Simulation summary

[r2SCAN+rVV10] InSn3Te4(110) surface (P4/mmm): surface energy γ = 0.3 J m-2
[DFT-r2SCAN] Cd2GeSiP4(102) surface (I-4): surface energy γ = 0.8 J m-2
[DFT-r2SCAN] TiW3(331) surface (Fm-3m): surface energy γ = 3.2 J m-2
[DFT-r2SCAN] double perovskite Sr2AlTaO6 (Fm-3m), (210) surface: surface energy γ = 1.6 J m-2
[DFT-r2SCAN] Ni4SnAs3 (Imm2), (121) surface, no spin: surface energy γ = 1.0 J m-2
[DFT-r2SCAN] Ba2Sn3O8(22-1) surface (C2/m): surface energy γ = 0.9 J m-2
[DFT-r2SCAN] Sc2MgSi2(310) surface (P4/mbm): surface energy γ = 1.5 J m-2
[DFT-r2SCAN] Li4BiFeTe2O12(011) surface (P1) (remark: may be polar): surface energy γ = 1.0 J m-2
[DFT-r2SCAN] bismuth tetroxide (BiO2) (C2/c), (100) slab: surface energy γ = 0.7 J m-2
[DFT-r2SCAN] LiCdGaS3(11-2) surface (Cm): surface energy γ = 0.6 J m-2
[DFT-r2SCAN] V5Ge3C(0001) surface (P63/mcm): surface energy γ = 2.0 J m-2
[r2SCAN+rVV10] Zn2InSe4(114) surface (I-4): surface energy γ = 0.3 J m-2
[r2SCAN+rVV10] ordered SiTe0.5S0.5(10-1) surface (Pm): surface energy γ = 0.3 J m-2
[DFT-r2SCAN] Sc3Pd2In3 (P-62m), (21-30) surface: surface energy γ = 1.3 J m-2
[DFT-r2SCAN] BiSc2O2 (I4/mmm), (103) surface: surface energy γ = 0.8 J m-2
[DFT-r2SCAN] CuMn2Te4(100) surface (Fd-3m): surface energy γ = 0.3 J m-2
[DFT-r2SCAN] V6RhCu(321) surface (Pm-3): surface energy γ = 3.0 J m-2
[r2SCAN+U] Sr2MnZrO6(211) surface (Fm-3m): surface energy γ = 1.6 J m-2
[DFT-r2SCAN] spinel magnesium orthogermanate(100) surface: surface energy γ = 1.7 J m-2
[DFT-r2SCAN] Ba2PdSn6(21-30) surface (P-3m1): surface energy γ = 0.4 J m-2
[DFT-r2SCAN] Sc6Ni2In(111) surface (Immm), spin polarisation off: surface energy γ = 1.4 J m-2
[DFT-r2SCAN] V4MoMn(101) surface (P4/mmm): surface energy γ = 2.7 J m-2
[DFT-r2SCAN] TaCuAl(101) surface (Amm2): surface energy γ = 2.5 J m-2
[DFT-r2SCAN] C15 ZrZn2(331) surface (Fd-3m): surface energy γ = 1.8 J m-2